Simulation summary

r2SCAN predicts that the nitrogen-vacancy–hydrogen complex near the interface of HfO₂-capped GaN(0001) (at a depth of 1.5 Å in GaN, measured from interface 1 between its Ga face (0001) and HfO₂) (remark: one site in one model; the passivant doesn't stay bonded at the defect; includes a wider rearrangement of the stack; its depth differs with its charge; the same calculation in HSE06 missed its lab check) has a transition level above valence band of GaN (+4/+2) of 1.54 eV and a transition level above valence band of GaN (+2/0) of 2.36 eV.